{"formula": "Ti4PtN2", "sg": "Cmcm", "xc": "r²SCAN", "N(EF) [per eV per atom]": 0.55}
{"formula": "SrEuCl2F2", "sg": "P4mm", "xc": "r²SCAN", "effective mass of conduction electrons within the a–b plane [mₑ]": 0.51, "electron effective mass along c [mₑ]": 1.0}
{"formula": "HfPd9In2", "sg": "P4/mmm", "xc": "r²SCAN", "mean Hf Bader volume [Å3]": 12.2, "mean Pd Bader volume [Å3]": 16.6, "mean In Bader volume [Å3]": 14.8}
{"formula": "In4CrCl7", "sg": "C2/m", "xc": "r2SCAN+U+rVV10", "ΔHf [eV/atom]": -1.08}
{"formula": "KInMo2O8", "sg": "Pnma", "xc": "r²SCAN", "remark": "elastically unstable", "elastic modulus c11 [GPa]": 30.9, "elastic modulus c12 [GPa]": 29.1, "elastic modulus c13 [GPa]": -6.0, "elastic modulus c22 [GPa]": 108, "elastic modulus c23 [GPa]": 16.7, "elastic modulus c33 [GPa]": 39.9}
{"formula": "Ti6AlAs2", "sg": "P-62m", "xc": "r²SCAN", "resistivity–mean free path product along the worst axis [×10⁻¹⁶ Ω m²]": 55.6}
{"formula": "cubic Cs3Sb", "sg": "Fm-3m", "xc": "r2SCAN+rVV10", "shortest Cs–Cs bond length [Å]": 3.93, "minimum Cs–Sb interatomic distance [Å]": 3.93}
{"formula": "Ba2AgZn3", "sg": "Fmmm", "xc": "r²SCAN", "CIELAB lightness": 86, "CIELAB a*": -1, "CIELAB yellow-blue coordinate b*": 6, "chroma (C*ab)": 6}
{"formula": "K2IF7", "sg": "C2/c", "xc": "r²SCAN", "mean atoms-in-molecules (AIM) charge on K [e]": 0.92, "mean atoms-in-molecules (AIM) charge on I [e]": 3.10, "mean atoms-in-molecules (AIM) charge on F [e]": -0.70}
{"formula": "Rb3PbMn2F9", "sg": "P-3m1", "xc": "r2SCAN+U shifted to the HSE06 gap", "ordinary refractive index at 589 nm": 1.58, "nc(589 nm)": 1.59}
{"formula": "Hg3HfSe2F6", "sg": "P-3m1", "xc": "r²SCAN", "number of electrons in occupied 5d states per Hg atom": 9.9, "occupied Hg 5d band center relative to the valence band maximum [eV]": -4.66, "number of electrons in occupied 5d states per Hf atom": 1.4, "occupied Hf 5d band center relative to the valence band maximum [eV]": -3.31, "number of electrons in occupied 4p states per Se atom": 4.6, "occupied Se 4p band center relative to the valence band maximum [eV]": -1.13}
{"formula": "YNi5", "sg": "P6/mmm", "xc": "r²SCAN", "magnetic moment per atom [μB/atom]": 0.32}
{"formula": "C8H14O12Sr2", "sg": "P21/c", "xc": "r2SCAN+rVV10", "elastic modulus c46 [GPa]": -9.3}
{"formula": "LaAgGe2S6", "sg": "C2/c", "xc": "HSE", "computed Eg^dir [eV]": 2.66, "computed band-gap energy (incl. SOC) [eV]": 2.51}
{"formula": "ordered Ga0.25Al0.75P", "sg": "P-43m", "xc": "HSE", "computed VBM–CBM gap [eV]": 2.31}
{"formula": "TiTcPtAl", "sg": "F-43m", "xc": "HSE", "computed Eg^dir [eV]": 0.72, "computed band-gap energy (incl. SOC) [eV]": 0.68, "computed spin-orbit-corrected direct band-gap energy [eV]": 0.68}
{"formula": "Pt4GaGe", "sg": "P4/mmm", "xc": "r²SCAN", "imaginary dielectric function ε2 (interband only) at 0.5 eV": 19, "imaginary dielectric function ε2 (interband only) at 0.75 eV": 28, "imaginary dielectric function ε2 (interband only) at 1 eV": 35, "imaginary dielectric function ε2 (interband only) at 1.25 eV": 32, "imaginary dielectric function ε2 (interband only) at 1.5 eV": 28, "imaginary dielectric function ε2 (interband only) at 2 eV": 22}
{"formula": "MgCu2Ga3", "sg": "Immm", "xc": "r²SCAN", "mean Mg Bader volume [Å3]": 6.0, "mean Cu Bader volume [Å3]": 17.1, "mean Ga Bader volume [Å3]": 17.6}
{"formula": "Ru4PdAl5", "sg": "P4/mmm", "xc": "r²SCAN", "real part of the dielectric function at 633 nm": -1.7, "imaginary part of the relative permittivity at 633 nm": 7.2}
{"formula": "Nb3SBr7", "sg": "P3m1", "xc": "GW (G0W0 from r2SCAN)", "computed Eg^dir [eV]": 1.64, "quasiparticle weight at the valence band maximum": 0.73, "Z_CBM": 0.72, "computed band-gap energy (incl. SOC) [eV]": 1.64, "computed spin-orbit-corrected direct band-gap energy [eV]": 1.64}
{"formula": "HfFeNiAl", "sg": "F-43m", "xc": "r²SCAN", "largest spin magnetic moment in an atom-centered sphere [μB]": 1.56}
{"formula": "Cs3SrCu2Br9", "sg": "P-3m1", "xc": "r2SCAN+rVV10", "energy separation to the next valence band of the same spin [eV]": 0.00}
{"formula": "clinopyroxene NaInGe2O6", "xc": "r²SCAN", "effective mass of holes in the [10−1] direction [mₑ]": 1.9, "hole mass along the b-axis [mₑ]": 7.2, "mh at 24° to the (001) plane normal [mₑ]": 9.0}
{"formula": "LaY2PdPt2Sn3", "sg": "Amm2", "xc": "r²SCAN", "zz component of the Pd electric-field-gradient tensor in its principal axis system [×10²¹ V/m²]": 1.19, "ηQ(Pd)": 0.08, "absolute value of eQV_zz/h at the palladium nucleus [MHz]": 19.0, "position of the highest-frequency peak in the palladium NQR spectrum [MHz]": 5.68}
{"formula": "Ni3IrTe8", "sg": "C2/m", "xc": "r2SCAN+rVV10", "G [GPa]": 28.1, "E [GPa]": 71.5, "Poisson's coefficient ν": 0.27, "mass density [g cm⁻³]": 8.28, "inverse volume compressibility [GPa]": 45.1, "universal anisotropy factor AU": 2.0}
{"formula": "BaNiN", "sg": "P4/mmm", "xc": "r²SCAN", "plasma frequency [eV]": 4.24, "vF,rms [×10⁵ m/s]": 5.79, "ρ0λ product [×10⁻¹⁶ Ω m²]": 15.9, "min. plasma freq. [eV]": 2.28, "maximum plasma energy ħω_p [eV]": 6.59, "ρλ product along the best axis [×10⁻¹⁶ Ω m²]": 6.44}
{"formula": "Ag3Sb", "sg": "Pmmn", "xc": "r²SCAN", "G [GPa]": 19.2, "E [GPa]": 53.4, "Poisson's coefficient ν": 0.39, "mass density [g cm⁻³]": 9.50, "inverse volume compressibility [GPa]": 83.5, "universal anisotropy factor AU": 0.41, "lab value": "Ag3Sb (dyscrasite, Pmm2): density = 9.71 g/cm³ (measured specific gravity)"}
{"formula": "TaNi9Si2", "sg": "P4/mmm", "xc": "r²SCAN", "spectral width of the hyperbolic regime [eV]": 0.00, "average interband ε₂ between 800 and 2500 nm": 48}
{"formula": "Li2TcI6", "sg": "R-3", "xc": "r2SCAN+rVV10", "hole eff. mass (ab plane) [mₑ]": 2.7, "effective mass of holes in the c direction [mₑ]": 0.64}
{"formula": "NaTlNpCl6", "sg": "P-31c", "xc": "r2SCAN+U", "magnetic moment per atom [μB/atom]": 0.33}
{"formula": "ordered K0.25Li0.75CuF3", "sg": "C2/m", "xc": "r2SCAN+U", "zz component of the K electric-field-gradient tensor in its principal axis system [×10²¹ V/m²]": 0.95, "ηQ(K)": 0.34, "absolute value of eQV_zz/h at the potassium nucleus [MHz]": 1.39, "position of the highest-frequency peak in the potassium NQR spectrum [MHz]": 0.706}
{"formula": "NiRh4Pd", "sg": "P4/mmm", "xc": "r²SCAN", "bulk modulus K [GPa]": 220}